DFT results

According to WC, γ-FeSi$_2$ (+3.6% biaxial strain in the (001) plane, other dimensions held) (remark: doubtful: differences from other cells or methods may come from unequal k-meshes, smearings or other settings; without LO-TO splitting) has a highest zone-center phonon of 276 cm-1.

According to PET-OMAD-S+D3(BJ) (machine-learned potential), Al$_3$P$_2$Sb (space group #156) (-2.4% uniaxial strain along [11-20]) has a mean lattice thermal conductivity at 300 K of 21.45 W/(m K), a lattice thermal conductivity across the c axis at 300 K of 25.67 W/(m K), a lattice thermal conductivity along the c axis at 300 K of 13.00 W/(m K) and a mean lattice thermal conductivity at 300 K with a single isotope of each element of 21.62 W/(m K).

At the SevenNet-0 (machine-learned potential) level, PdPtNi2 (space group P4/mmm) shows an elastic constant C44 of 93.34 GPa, a Poisson's ratio (Hill average) of 0.371, a longitudinal speed of sound in a polycrystal of 4.667 km/s, a transverse speed of sound in a polycrystal of 2.116 km/s and an elastic Debye temperature of 299.3 K.

At the r²SCAN+SOC level, Mg$_2$YAg$_3$ (space group #123) (on the lattice of Mg2YPd3) shows a density of states within about 0.2 eV of the Fermi level of 0.493 states/eV per atom.

At the DFT-PBEsol level, Na$_2$LiTaS$_4$ (space group #111) (+1% uniaxial strain along [100]) (remark: without LO-TO splitting) shows a highest zone-center phonon of 442 cm-1.

At the DFT-PBEsol level, CrCu$_2$ScN (space group #123) shows a volume of 12 Å³/atom.

At the HSE03 level, Rh$_4$NiPtAl$_6$ (space group #139) shows a density of states within about 0.4 eV of the Fermi level of 0.341 states/eV per atom.

At the r²SCANh level, Na$_2$AlGaS$_4$ (space group #121) shows a theoretical smallest direct gap of 4.443 eV.

At the MACE-MPA-0 (machine-learned potential) level, Ge$_4$C (space group #160) shows an elastic constant C44 of 28.29 GPa, a Poisson's ratio (Hill average) of 0.343, a Vickers hardness (empirical estimate) of 4.531 GPa, a longitudinal speed of sound in a polycrystal of 4.775 km/s, a transverse speed of sound in a polycrystal of 2.337 km/s and an elastic Debye temperature of 296.6 K.

At the DFT-PBEsol level, Ga6SbAs5 (space group Cm) (remark: doubtful: the gap is so narrow that the bands may be crossed or inverted) shows a theoretical smallest direct gap of 0.223 eV.

Measurements on unstrained BaWO4 (scheelite, I41/a) find a static permittivity of 8.1 (ceramic, at microwave frequency). At the DFT-r2SCAN level, scheelite-type BaWO4 (space group I41/a) (-3% biaxial strain in the (001) plane, other dimensions held) shows a static dielectric constant of 9.

At the DFT-PBEsol level, SiC2N4 (space group Pn-3m) shows a static dielectric constant of 5.